When ST12 germanium is calculated with LDA, the E − E$_{lonsdaleite}$ is 89.25 meV atom⁻¹.
When BC8 silicon is calculated with GGA-PBE, the E − E$_{lonsdaleite}$ is 146.3 meV atom⁻¹.